Simulation summary

Calculations on the F-43m phase of GaSb with Sn-for-Ga substitution at 6.25% of the Ga positions (doping level 1.1×10²¹ cm⁻³) (without spin-orbit coupling, r2SCAN+rVV10 cell size and shape kept as before doping, periodically spaced neutral dopants) with HSE06 on r²SCAN geometries (remark: this method missed its lab check) yield a rigid-band blue shift of the absorption edge of the undoped host at the same electron density of 0.681 eV, an optical effective mass m*_opt from rigidly filling the undoped host's conduction band with as many electrons of 0.203 m₀ and an unscreened plasma energy of the undoped host in the rigid-band approximation at the same electron concentration of 2.73 eV.
With r2SCAN meta-GGA, we obtain for InSb (F-43m) with Cd on 3.12% of the In sites (4.5×10²⁰ cm⁻³) (periodic array of neutral dopants, at the undoped r2SCAN+rVV10 lattice, no spin-orbit coupling) (remark: the same calculation in HSE06 missed its lab check) a Burstein–Moss shift ΔE_BM (undoped host, rigid bands, same hole concentration) of 0.404 eV, a hole optical mass from rigid-band filling of the pure host to the same carrier concentration of 0.375 m₀ and an unscreened plasmon energy of the undoped host at matched hole density in the rigid-band approximation (RBA) of 1.29 eV.
With LAK on r²SCAN geometries, we obtain for CdTe (F-43m) with Cl on 6.25% of the Te sites (9.0×10²⁰ cm⁻³) (periodic array of neutral dopants, at the undoped r2SCAN+rVV10 lattice, no spin-orbit coupling) (remark: the same calculation in HSE06 missed its lab check) a rigid-band blue shift of the absorption edge of the undoped host at the same electron density of 1.209 eV, an optical effective mass m*_opt from rigidly filling the undoped host's conduction band with as many electrons of 0.363 m₀ and an unscreened plasma energy of the undoped host in the rigid-band approximation at the same electron concentration of 1.85 eV.
Calculations on the Ia-3 phase of In2O3 with hafnium incorporated at 1.56% of its indium sites (4.8×10²⁰ dopants per cm³) (neutral impurity under periodic boundary conditions, site surrounded by 6 O, site-symmetry group 2, cell held at the undoped r2SCAN lattice, without spin-orbit coupling) with r2SCAN meta-GGA (remark: the same calculation in HSE06 missed its lab check; another form is close in energy, and other methods may prefer it) yield a rigid-band blue shift of the absorption edge of the undoped host at the same electron density of 0.854 eV, an optical effective mass m*_opt from rigidly filling the undoped host's conduction band with as many electrons of 0.329 m₀ and an unscreened plasma energy of the undoped host in the rigid-band approximation at the same electron concentration of 1.41 eV.
With LAK on r²SCAN geometries, we obtain for InSb (F-43m) with S on 1.56% of the Sb sites (2.3×10²⁰ cm⁻³) (periodic array of neutral dopants, at the undoped r2SCAN+rVV10 lattice, no spin-orbit coupling) (remark: the same calculation in HSE06 missed its lab check) a rigid-band blue shift of the absorption edge of the undoped host at the same electron density of 0.809 eV, an optical effective mass m*_opt from rigidly filling the undoped host's conduction band with as many electrons of 0.165 m₀ and an unscreened plasma energy of the undoped host in the rigid-band approximation at the same electron concentration of 1.37 eV.
With TASK on r²SCAN+rVV10 geometries, we obtain for 2H-MoTe2 (space group P63/mmc) with Ta replacing 2% of the Mo atoms (2.6×10²⁰ cm⁻³) (non-SOC calculation, bulk layered phase, ordered array of charge-neutral dopants, undoped lattice constants from r2SCAN+rVV10) (remark: the same calculation in HSE06 missed its lab check) a Burstein–Moss shift ΔE_BM (undoped host, rigid bands, same hole concentration) of 0.056 eV, a hole optical mass from rigid-band filling of the pure host to the same carrier concentration of 1.09 m₀ and an unscreened plasmon energy of the undoped host at matched hole density in the rigid-band approximation (RBA) of 0.572 eV.
With LAK on r²SCAN geometries, we obtain for Cl_S-doped cubic ZnS (F-43m) at 6.25% S-site occupancy (1.6×10^21 cm^-3) (regularly spaced neutral dopants, constrained to the pristine r2SCAN cell, no SO coupling) (remark: the same calculation in HSE06 missed its lab check; the sampled k-points may miss some valleys) an absorption-edge upshift ΔE (undoped host + jellium, same electron concentration n) of 1.224 eV, a conductivity effective mass of the undoped host with an equal electron concentration in jellium of 0.520 m₀ and an unscreened plasma frequency of the undoped host with the same number of electrons in a jellium background of 2.06 eV.
Calculations on GaSb (F-43m) with Zn on 3.12% of the Ga sites (5.5×10²⁰ cm⁻³) (periodic array of neutral dopants, at the undoped r2SCAN+rVV10 lattice, no spin-orbit coupling) with TASK on r²SCAN geometries (remark: the same calculation in HSE06 missed its lab check) yield a Burstein–Moss shift ΔE_BM (undoped host, rigid bands, same hole concentration) of 0.504 eV, a hole optical mass from rigid-band filling of the pure host to the same carrier concentration of 0.306 m₀ and an unscreened plasmon energy of the undoped host at matched hole density in the rigid-band approximation (RBA) of 1.57 eV.
Calculations on Mo-doped MgZnO2 (Pmc2₁) with 3.12% of the Mg sites replaced by Mo (6.6×10²⁰ cm⁻³) (ordered alloy, periodic array of neutral dopants, at the undoped r2SCAN lattice, site symmetry 1, no spin-orbit coupling) with LAK on r²SCAN geometries (remark: the same calculation in HSE06 missed its lab check; another form is close in energy, and other methods may prefer it) yield a rigid-band blue shift of the absorption edge of the undoped host at the same electron density of 0.746 eV, an optical effective mass m*_opt from rigidly filling the undoped host's conduction band with as many electrons of 0.441 m₀ and an unscreened plasma energy of the undoped host in the rigid-band approximation at the same electron concentration of 1.44 eV.
Calculations on ZnTe (F-43m) with P on 1.56% of the Te sites (2.8×10²⁰ cm⁻³) (periodic array of neutral dopants, at the undoped r2SCAN+rVV10 lattice, no spin-orbit coupling) with TASK on r²SCAN geometries (remark: the same calculation in HSE06 missed its lab check) yield a Burstein–Moss shift ΔE_BM (undoped host, rigid bands, same hole concentration) of 0.199 eV, a hole optical mass from rigid-band filling of the pure host to the same carrier concentration of 0.507 m₀ and an unscreened plasmon energy of the undoped host at matched hole density in the rigid-band approximation (RBA) of 0.869 eV.
With r2SCAN meta-GGA, we obtain for GaN (P63mc) at a doping level of 2.7×10²¹ cm⁻³ (6.25% substitution of Ga by Ti) (periodic array of neutral dopants, undoped r2SCAN lattice, site symmetry m, no SOC) (remark: the same calculation in HSE06 missed its lab check; another form is close in energy, and other methods may prefer it; dopant states pin the Fermi level, so the carrier count is an estimate) a rigid-band blue shift of the absorption edge of the undoped host at the same electron density of 0.716 eV, an optical effective mass m*_opt from rigidly filling the undoped host's conduction band with as many electrons of 0.301 m₀ and an unscreened plasma energy of the undoped host in the rigid-band approximation at the same electron concentration of 1.12 eV.
With HSE06 on r²SCAN geometries, we obtain for Ge (Fd-3m) with Cd on 3.12% of the Ge sites (1.4×10²¹ cm⁻³) (periodic array of neutral dopants, at the undoped r2SCAN lattice, no spin-orbit coupling, conduction band edge taken at L) (remark: this method missed its lab check) a Burstein–Moss shift ΔE_BM (undoped host, rigid bands, same hole concentration) of 1.288 eV, a hole optical mass from rigid-band filling of the pure host to the same carrier concentration of 0.357 m₀ and an unscreened plasmon energy of the undoped host at matched hole density in the rigid-band approximation (RBA) of 3.25 eV.
With TASK on r²SCAN geometries, we obtain for InP (F-43m) with Hg on 6.25% of the In sites (1.2×10²¹ cm⁻³) (periodic array of neutral dopants, at the undoped r2SCAN+rVV10 lattice, no spin-orbit coupling) (remark: the same calculation in HSE06 missed its lab check) an upward shift of the absorption onset energy of 0.314 eV, a hole conductivity effective mass of 0.517 m₀ and a ħω_p of 1.81 eV.
With LAK on r²SCAN geometries, we obtain for InSb (F-43m) with Cd on 1.56% of the In sites (2.3×10²⁰ cm⁻³) (periodic array of neutral dopants, at the undoped r2SCAN+rVV10 lattice, no spin-orbit coupling) (remark: the same calculation in HSE06 missed its lab check) an upward shift of the absorption onset energy of 0.258 eV, a hole conductivity effective mass of 0.377 m₀ and a ħω_p of 0.908 eV.
With r2SCAN meta-GGA, we obtain for InN (P63mc) with Si on 1.39% of the In sites (4.5×10²⁰ cm⁻³) (periodic array of neutral dopants, at the undoped r2SCAN lattice, no spin-orbit coupling) (remark: the same calculation in HSE06 missed its lab check) a rigid-band blue shift of the absorption edge of the undoped host at the same electron density of 1.357 eV, an optical effective mass m*_opt from rigidly filling the undoped host's conduction band with as many electrons of 0.334 m₀ and an unscreened plasma energy of the undoped host in the rigid-band approximation at the same electron concentration of 1.36 eV.
With LAK on r²SCAN geometries, we obtain for InSb:Si (F-43m, N_Si = 2.3×10²⁰ cm⁻³, 1.56% of In sites) (without spin-orbit coupling, r2SCAN+rVV10 cell size and shape kept as before doping, periodically spaced neutral dopants) (remark: the same calculation in HSE06 missed its lab check; the sampled k-points may miss some valleys) an absorption-edge upshift ΔE (undoped host + jellium, same electron concentration n) of 0.806 eV, a conductivity effective mass of the undoped host with an equal electron concentration in jellium of 0.165 m₀ and an unscreened plasma frequency of the undoped host with the same number of electrons in a jellium background of 1.37 eV.